transition-state theory on optB88-vdW//r²SCAN+rVV10 gives tetrakis(dimethylamido)hafnium adsorbed on a full inhibitor layer of (dimethylamino)trimethylsilane (bound by SiMe3(NMe2) → SiC5H14N* + ½ H2; 1.9 per nm²) on bare ruthenium(0001) (1.57 nm² supercell, gas pressure 10 Pa) (remark: not checked against measurements; with estimated vibrations) a log10 of the equilibrium fractional coverage by the intact molecule, ignoring reactions (250 °C) of -7.9.

transition-state theory on HSE06-D3(BJ)//r²SCAN+rVV10 gives H2O adsorbed on a full inhibitor layer of 1,2,4-triazole (bound by triazole + OH* → C2H2N3* + H2O; 3.4 per nm²) on a-SiO2 (4.1 OH/nm²) (1.45 nm² supercell, gas pressure 10 Pa) (remark: r2SCAN+rVV10 missed its lab check on layers' densities and losses; one patch of a glass that a learned potential made; the slab has a lower form) a log10 of the equilibrium fractional coverage by the intact molecule, ignoring reactions (250 °C) of -7.7.

transition-state theory on HSE06-D3(BJ)//r²SCAN+rVV10 predicts that acetylacetone (enol) adsorbed on OH- and NH-terminated β-Si3N4(0001) (6.0 OH/nm², 6.0 NH/nm²) (1.50 nm² supercell, gas pressure 10 Pa) (remark: not checked against measurements; the slab has a lower form) has a log10 of the equilibrium fractional coverage by the intact molecule, ignoring reactions (250 °C) of -6.4.

transition-state theory on rev-vdW-DF2//r²SCAN+rVV10 predicts that MoCl5 adsorbed on a full inhibitor layer of pentanenitrile (bound by BuCN → C5H8N* + ½ H2; 2.7 per nm²) on bare tungsten(110) (1.48 nm² supercell, gas pressure 10 Pa) (remark: not checked against measurements; with estimated vibrations) has a log10 of the equilibrium fractional coverage by the intact molecule, ignoring reactions (400 °C) of -3.6.

transition-state theory on HSE06-D3(BJ)//r²SCAN+rVV10 gives MoCl5 adsorbed on a full inhibitor layer of methanethiol (bound by MeSH + OH* → CH3S* + H2O; 4.5 per nm²), less one molecule per cell, on a-Al2O3 (7.2 OH/nm²) (1.11 nm² supercell, gas pressure 10 Pa) (remark: not checked against measurements; one patch of a glass that a learned potential made; the slab has a lower form; with estimated vibrations) a log10 of the equilibrium fractional coverage by the intact molecule, ignoring reactions (400 °C) of -1.5.